{"compound": "CaZr(SO4)3", "space_group": "R3c, No. 161", "method": "r²SCAN", "maximum longitudinal piezoelectric stress coefficient [C m⁻²]": 0.11, "magnitude of the hydrostatic piezoelectric coefficient dh [pC/N]": 1.1, "square of the maximum thickness-mode electromechanical coupling factor [%]": 0.2, "maximum thickness-shear electromechanical coupling coefficient k² [%]": 0.2, "max. e31,f (clamped film) [C m⁻²]": 0.08, "highest piezoelectric harvester figure of merit [GPa]": 0.11}
{"compound": "Co2PdRhO6", "space_group": "R3, No. 146", "method": "r2SCAN+U and HSE06", "maximum longitudinal piezoelectric stress coefficient [C m⁻²]": 0.51, "maximum longitudinal piezoelectric coefficient d33* [pC/N]": 2.4, "maximum shear piezoelectric charge constant [pC/N]": 4.2, "magnitude of the hydrostatic piezoelectric coefficient dh [pC/N]": 0.4, "longitudinal g_max [mV m/N]": 20.6, "square of the maximum thickness-mode electromechanical coupling factor [%]": 0.6}
{"compound": "Na3Y3(BO3)4", "space_group": "P63mc", "method": "r²SCAN", "maximum longitudinal piezoelectric stress coefficient [C m⁻²]": 0.65, "maximum longitudinal piezoelectric coefficient d33* [pC/N]": 7.3, "maximum shear piezoelectric charge constant [pC/N]": 6.6, "magnitude of the hydrostatic piezoelectric coefficient dh [pC/N]": 4.7, "longitudinal g_max [mV m/N]": 70.5, "square of the maximum thickness-mode electromechanical coupling factor [%]": 3.9}
{"compound": "SrCaZnSbAs", "space_group": "Cmc21, No. 36", "method": "r2SCAN+rVV10 and r2SCAN", "maximum longitudinal piezoelectric stress coefficient [C m⁻²]": 0.51, "maximum longitudinal piezoelectric coefficient d33* [pC/N]": 7.6, "maximum shear piezoelectric charge constant [pC/N]": 13.3, "magnitude of the hydrostatic piezoelectric coefficient dh [pC/N]": 0.6, "longitudinal g_max [mV m/N]": 47.7, "square of the maximum thickness-mode electromechanical coupling factor [%]": 2.0}
{"compound": "MgZnCo4S8", "space_group": "F-43m, No. 216", "method": "r²SCAN", "maximum longitudinal piezoelectric stress coefficient [C m⁻²]": 0.20, "maximum longitudinal piezoelectric coefficient d33* [pC/N]": 1.5, "maximum shear piezoelectric charge constant [pC/N]": 2.6, "magnitude of the hydrostatic piezoelectric coefficient dh [pC/N]": 0.0, "longitudinal g_max [mV m/N]": 13.5, "square of the maximum thickness-mode electromechanical coupling factor [%]": 0.2}
{"compound": "Gd3CdAlS7", "space_group": "P63, No. 173", "method": "r2SCAN and HSE06", "maximum longitudinal piezoelectric stress coefficient [C m⁻²]": 1.04, "maximum longitudinal piezoelectric coefficient d33* [pC/N]": 13.6, "maximum shear piezoelectric charge constant [pC/N]": 12.9, "magnitude of the hydrostatic piezoelectric coefficient dh [pC/N]": 8.0, "longitudinal g_max [mV m/N]": 83.4, "square of the maximum thickness-mode electromechanical coupling factor [%]": 7.1}
{"compound": "Ag2GeS3", "space_group": "Cc, No. 9", "method": "r²SCAN", "maximum longitudinal piezoelectric stress coefficient [C m⁻²]": 0.41, "maximum longitudinal piezoelectric coefficient d33* [pC/N]": 11.1, "maximum shear piezoelectric charge constant [pC/N]": 26.6, "magnitude of the hydrostatic piezoelectric coefficient dh [pC/N]": 1.9, "longitudinal g_max [mV m/N]": 116, "square of the maximum thickness-mode electromechanical coupling factor [%]": 2.4}
{"compound": "Bi2MgTiO6", "space_group": "P1, No. 1", "method": "r²SCAN", "maximum longitudinal piezoelectric stress coefficient [C m⁻²]": 3.61, "maximum longitudinal piezoelectric coefficient d33* [pC/N]": 62.4, "maximum shear piezoelectric charge constant [pC/N]": 96.2, "magnitude of the hydrostatic piezoelectric coefficient dh [pC/N]": 38.2, "longitudinal g_max [mV m/N]": 271, "square of the maximum thickness-mode electromechanical coupling factor [%]": 38.2}
{"compound": "beta1-K2UF6", "method": "r2SCAN+U and HSE06", "maximum longitudinal piezoelectric stress coefficient [C m⁻²]": 0.26, "maximum longitudinal piezoelectric coefficient d33* [pC/N]": 6.5, "maximum shear piezoelectric charge constant [pC/N]": 13.0, "longitudinal g_max [mV m/N]": 120, "square of the maximum thickness-mode electromechanical coupling factor [%]": 1.7, "maximum thickness-shear electromechanical coupling coefficient k² [%]": 6.3}
{"compound": "AgAl3As2Te2", "space_group": "P-4m2, No. 115", "method": "r2SCAN+rVV10 and r2SCAN", "maximum longitudinal piezoelectric stress coefficient [C m⁻²]": 0.03, "maximum longitudinal piezoelectric coefficient d33* [pC/N]": 0.4, "maximum shear piezoelectric charge constant [pC/N]": 1.3, "magnitude of the hydrostatic piezoelectric coefficient dh [pC/N]": 0.0, "longitudinal g_max [mV m/N]": 4.4, "square of the maximum thickness-mode electromechanical coupling factor [%]": 0.0}
{"compound": "Mg4TeSe2S", "space_group": "P-4m2, No. 115", "method": "r2SCAN+rVV10 and r2SCAN", "maximum longitudinal piezoelectric stress coefficient [C m⁻²]": 0.28, "maximum longitudinal piezoelectric coefficient d33* [pC/N]": 6.0, "maximum shear piezoelectric charge constant [pC/N]": 11.1, "magnitude of the hydrostatic piezoelectric coefficient dh [pC/N]": 0.0, "longitudinal g_max [mV m/N]": 94.6, "square of the maximum thickness-mode electromechanical coupling factor [%]": 1.6}
{"compound": "CaO2", "space_group": "Pna21, No. 33", "method": "r²SCAN", "maximum longitudinal piezoelectric stress coefficient [C m⁻²]": 0.29, "maximum longitudinal piezoelectric coefficient d33* [pC/N]": 2.5, "maximum shear piezoelectric charge constant [pC/N]": 2.6, "magnitude of the hydrostatic piezoelectric coefficient dh [pC/N]": 1.2, "longitudinal g_max [mV m/N]": 29.7, "square of the maximum thickness-mode electromechanical coupling factor [%]": 0.7}
{"compound": "CdZnSeS", "space_group": "R3m", "method": "r²SCAN", "maximum longitudinal piezoelectric stress coefficient [C m⁻²]": 0.13, "maximum longitudinal piezoelectric coefficient d33* [pC/N]": 2.0, "maximum shear piezoelectric charge constant [pC/N]": 4.8, "magnitude of the hydrostatic piezoelectric coefficient dh [pC/N]": 0.1, "longitudinal g_max [mV m/N]": 21.9, "square of the maximum thickness-mode electromechanical coupling factor [%]": 0.2}
{"compound": "Ba2V3O9", "space_group": "P21", "method": "PBEsol+U", "maximum longitudinal piezoelectric stress coefficient [C m⁻²]": 0.33, "maximum longitudinal piezoelectric coefficient d33* [pC/N]": 10.1, "maximum shear piezoelectric charge constant [pC/N]": 21.1, "longitudinal g_max [mV m/N]": 59.4, "square of the maximum thickness-mode electromechanical coupling factor [%]": 0.6, "maximum thickness-shear electromechanical coupling coefficient k² [%]": 4.0}
{"compound": "Zn5Te4Se", "space_group": "P3m1, No. 156", "method": "r2SCAN+rVV10 and r2SCAN", "maximum longitudinal piezoelectric stress coefficient [C m⁻²]": 0.07, "maximum longitudinal piezoelectric coefficient d33* [pC/N]": 1.3, "maximum shear piezoelectric charge constant [pC/N]": 2.7, "magnitude of the hydrostatic piezoelectric coefficient dh [pC/N]": 0.3, "longitudinal g_max [mV m/N]": 15.3, "square of the maximum thickness-mode electromechanical coupling factor [%]": 0.1}
{"compound": "ZnMnGa4Se8", "space_group": "P-4, No. 81", "method": "r2SCAN+rVV10 and HSE06", "maximum longitudinal piezoelectric stress coefficient [C m⁻²]": 0.10, "maximum longitudinal piezoelectric coefficient d33* [pC/N]": 1.4, "maximum shear piezoelectric charge constant [pC/N]": 3.4, "magnitude of the hydrostatic piezoelectric coefficient dh [pC/N]": 0.0, "longitudinal g_max [mV m/N]": 17.4, "square of the maximum thickness-mode electromechanical coupling factor [%]": 0.1}
{"compound": "STAS (Sr3Al3TaSi2O14)", "method": "r²SCAN", "maximum longitudinal piezoelectric stress coefficient [C m⁻²]": 0.43, "maximum longitudinal piezoelectric coefficient d33* [pC/N]": 4.2, "maximum shear piezoelectric charge constant [pC/N]": 8.4, "magnitude of the hydrostatic piezoelectric coefficient dh [pC/N]": 0.0, "longitudinal g_max [mV m/N]": 45.3, "square of the maximum thickness-mode electromechanical coupling factor [%]": 1.2}
{"compound": "Pb2ZrTiO6", "space_group": "P4mm, No. 99", "method": "r²SCAN", "maximum longitudinal piezoelectric stress coefficient [C m⁻²]": 6.22, "magnitude of the hydrostatic piezoelectric coefficient dh [pC/N]": 30.0, "longitudinal g_max [mV m/N]": 154, "square of the maximum thickness-mode electromechanical coupling factor [%]": 37.2, "maximum thickness-shear electromechanical coupling coefficient k² [%]": 48.8}
{"compound": "AgGaO2", "space_group": "I-42d, No. 122", "method": "r²SCAN", "maximum longitudinal piezoelectric stress coefficient [C m⁻²]": 0.41, "magnitude of the hydrostatic piezoelectric coefficient dh [pC/N]": 0.0, "square of the maximum thickness-mode electromechanical coupling factor [%]": 1.0, "maximum thickness-shear electromechanical coupling coefficient k² [%]": 15.5, "max. e31,f (clamped film) [C m⁻²]": 0.59, "highest piezoelectric harvester figure of merit [GPa]": 3.5}
{"compound": "LaCuO3", "space_group": "Ama2, No. 40", "method": "r²SCAN", "maximum longitudinal piezoelectric stress coefficient [C m⁻²]": 0.36, "maximum longitudinal piezoelectric coefficient d33* [pC/N]": 3.0, "maximum shear piezoelectric charge constant [pC/N]": 7.0, "magnitude of the hydrostatic piezoelectric coefficient dh [pC/N]": 2.3, "longitudinal g_max [mV m/N]": 23.3, "square of the maximum thickness-mode electromechanical coupling factor [%]": 0.6}
{"compound": "Ca4HoO(BO3)3", "space_group": "Cm, No. 8", "method": "r²SCAN", "maximum longitudinal piezoelectric stress coefficient [C m⁻²]": 0.84, "maximum longitudinal piezoelectric coefficient d33* [pC/N]": 6.8, "maximum shear piezoelectric charge constant [pC/N]": 12.1, "magnitude of the hydrostatic piezoelectric coefficient dh [pC/N]": 2.5, "longitudinal g_max [mV m/N]": 66.5, "square of the maximum thickness-mode electromechanical coupling factor [%]": 3.8}
{"compound": "GdNiBi", "space_group": "F-43m, No. 216", "method": "r2SCAN and HSE06", "maximum longitudinal piezoelectric stress coefficient [C m⁻²]": 0.22, "maximum longitudinal piezoelectric coefficient d33* [pC/N]": 2.6, "maximum shear piezoelectric charge constant [pC/N]": 4.6, "magnitude of the hydrostatic piezoelectric coefficient dh [pC/N]": 0.0, "longitudinal g_max [mV m/N]": 14.2, "square of the maximum thickness-mode electromechanical coupling factor [%]": 0.2}
{"compound": "Cu3TaTe2S2", "space_group": "Cmm2", "method": "r²SCAN", "maximum longitudinal piezoelectric stress coefficient [C m⁻²]": 0.19, "maximum longitudinal piezoelectric coefficient d33* [pC/N]": 3.9, "maximum shear piezoelectric charge constant [pC/N]": 7.5, "magnitude of the hydrostatic piezoelectric coefficient dh [pC/N]": 2.1, "longitudinal g_max [mV m/N]": 59.2, "square of the maximum thickness-mode electromechanical coupling factor [%]": 0.9}
{"compound": "YAuSe2", "space_group": "Pmn21, No. 31", "method": "r2SCAN+rVV10 and r2SCAN", "maximum longitudinal piezoelectric stress coefficient [C m⁻²]": 0.90, "maximum longitudinal piezoelectric coefficient d33* [pC/N]": 16.0, "maximum shear piezoelectric charge constant [pC/N]": 35.5, "magnitude of the hydrostatic piezoelectric coefficient dh [pC/N]": 6.1, "longitudinal g_max [mV m/N]": 70.4, "square of the maximum thickness-mode electromechanical coupling factor [%]": 5.1}